Calculated properties

Q: What does r²SCAN+SOC give for Pd6Au5In (Immm) (remark: doubtful: it includes the strain energy of another functional's geometry)?
A: The enthalpy of formation is -0.3 eV/atom.

Q: What does r²SCAN+rVV10 give for NiNb2S6 (C2/m, monoclinic)?
A: The enthalpy of formation is -1.0 eV/atom.